Simulation summary

At the WC level, the (10-10) surface of W2Ta (space group P-3m1) (7.9 Å film) shows a work function of 4.42 eV. At the PBE level, a (112̄0) slab of intermetallic CoPd (space group P6̄m2) (film thickness 5.3 Å) shows a work function of 4.32 eV. According to LDA, a (101̄0) slab of TaGeC₂ (space group P6₃mc) (film thickness 5.6 Å) has a work function of 5.19 eV. According to PBE+SOC, a thin (001)-oriented layer of tantalum disilicide (TaSi₂) (slab thickness of about 8 Å) has a work function of 4.14 eV. According to r2SCAN, the (100) surface of TiNiGe2 (space group Pmn21) (3.9 Å film) has a work function of 4.59 eV. At the r²SCAN+SOC level, a (100) slab of intermetallic PbSn₄ (space group I4̄m2) (film thickness 4.7 Å) shows a work function of 4.20 eV. At the PBE level, a (0001) slab of hafnium metal (Hf) (space group P6/mmm) (film thickness 13.1 Å) shows a work function of 3.20 eV. Measurements on Hf (P63/mmc) find a work function of 3.6 eV (thermionic). According to PBEsol, the (010) surface of LaAu (space group Cmcm) (5.7 Å film) has a work function of 2.63 eV.